Simulation summary

| crystal | space group | case | theory | remark | E$_{seg}$ per Fe atom (bulk → relaxed cleavage surface, negative values weaken cohesion) [eV] | relative change in relaxed W$_{sep}$ vs. the pure crystal [%] | relaxed work of separation W$_{sep}$ (both surfaces combined) [J/m^2] |
|---|---|---|---|---|---|---|---|
| aluminum nitride | P6$_{3}$mc, No. 186 | (10$\bar{1}$0) cleavage through a layer of substitutional Fe on Al sites, wurtzite structure, 1.62 Fe per nm² or 1 per 4 primitive cells of the plane, neutral cell, cut between atomic planes 1.79 Å apart, with Al and N outermost on both sides | r²SCAN+rVV10 on r²SCAN geometries | not checked against measurements; may depend on the slab's thickness | -0.59 | -2.9 | 5.09 |